Computed values

Cu (space group Fm-3m), [1-12] step on the (110) surface, no reconstruction, monolayer-high, from the (11 9 -1) vicinal surface with 10.3 Å wide terraces; r2SCAN+rVV10 on rescaled PBEsol geometries (remark: this method missed its lab check); step formation energy per period 190 meV; step formation energy per length 43.3 meV/Å
Al (space group Fm-3m), close-packed A-step edge (square microfacet) on the (111) face, no reconstruction, monolayer-high, from the (335) vicinal surface with 9.0 Å wide terraces; RPBE on rescaled PBEsol geometries (remark: the same calculation in r2SCAN+rVV10 missed its lab check; not converged with the slab's thickness or the k-mesh); step formation energy per period 224 meV; step formation energy per length 78.1 meV/Å
NiAl (space group Pm-3m), [1-10] step on the (110) surface, unreconstructed single-layer step, vicinal (4 4 -1) surface, terrace width 11.4 Å, most stable edge termination in PBEsol at mid-range chemical potentials, lowest-coordinated atom 7-fold Al, excess of 0.5 Al atoms per period relative to bulk plus terraces; LDA on rescaled PBEsol geometries (remark: the same calculation in r2SCAN+rVV10 missed its lab check); step formation energy per period (chemical potentials midway between the pure elements' limits) 441 meV; step formation energy per length (chemical potentials midway between the pure elements' limits) 110.0 meV/Å; step formation energy per period (Ni-rich, at pure Ni's chemical potential) 796 meV; step formation energy per period (Al-rich, at pure Al's chemical potential) 86 meV
CoSi2, type-B ledge (close-packed, with a triangular microfacet as its riser) on the (111)-oriented surface, CaF2-type, no reconstruction, vicinal (553) with 14.1 Å wide terraces ending in a complete Si-Co-Si trilayer, step one trilayer high, lowest-energy edge (PBEsol, mid-range μ), stoichiometric, minimum edge CN = 6 on Co; LDA on rescaled PBEsol geometries (remark: the same calculation in r2SCAN+rVV10 missed its lab check); step formation energy per period 688 meV; step formation energy per length 184.0 meV/Å
WSi2, [1-11] step on the (110) surface, C11b structure, unreconstructed, one layer high, from the vicinal (2 1 -1) surface with terraces 5.9 Å wide, lowest-energy edge termination in PBEsol at midway chemical potentials, whose least coordinated atom is Si with 5 neighbours, stoichiometric; DFT-PBEsol (remark: the same calculation in r2SCAN+rVV10 missed its lab check); step formation energy per period 440 meV; step formation energy per length 97.3 meV/Å
TiN (space group Fm-3m), open step along [11-2] on the N-ended (111) surface, unreconstructed, one layer high, from the vicinal (375) surface with terraces 7.4 Å wide, second lowest-energy edge termination in PBEsol at midway chemical potentials, whose least coordinated atom is N with 2 neighbours, stoichiometric; DFT-PBEsol (remark: the same calculation in r2SCAN+rVV10 missed its lab check; may include a rearrangement that the flat terrace's cell can't make; the unreconstructed terrace may be unstable against steps); step formation energy per period 948 meV; step formation energy per length 183.9 meV/Å
MoSi2, [1-10] step on the (110) surface, C11b structure, unreconstructed, one layer high, from the vicinal (2 2 -1) surface with terraces 15.6 Å wide, second lowest-energy edge termination in PBEsol at midway chemical potentials, whose least coordinated atom is Si with 5 neighbours, stoichiometric; RPBE on rescaled PBEsol geometries (remark: the same calculation in r2SCAN+rVV10 missed its lab check); step formation energy per period 566 meV; step formation energy per length 123.9 meV/Å
Mo (space group Im-3m), step along [010] on the (100) surface, unreconstructed, one layer high, from the vicinal (701) surface with terraces 10.9 Å wide; r2SCAN+rVV10 on rescaled PBEsol geometries (remark: this method missed its lab check; not converged with the slab's thickness or the k-mesh); step formation energy per period 14 meV; step formation energy per length 4.6 meV/Å